formula & system & functional & remark & result \\
\hline
bare rutile TiO2(110) & ordered monolayer of the phosphonic acid C11H23O3P (R-PO(OH)2 → RPO3H* + H*, R = undec-10-enyl, H* on a surface anion) & BEEF-vdW on rev-vdW-DF2 geometries & not checked against measurements; sensitive to the slab's thickness; a small difference, which magnifies errors; at one density or more, protons moved, so the layer isn't quite the equation's product & energy change per molecule added on taking the packing density from 2.61 to 3.49 per nm² (negative if energy is released) -1.7 eV \\
unpassivated (110) face of rutile-structured SnO$_2$ & ordered monolayer of the carboxylic acid C13H23F3O2 (R-COOH → RCOO* + H*, R = 12,12,12-trifluorododecyl, H* on a surface anion) & rev-vdW-DF2 & not checked against measurements; sensitive to the slab's thickness; a small difference, which magnifies errors & energy change per molecule added on taking the packing density from 2.33 to 3.11 per nm² (negative if energy is released) -2.7 eV \\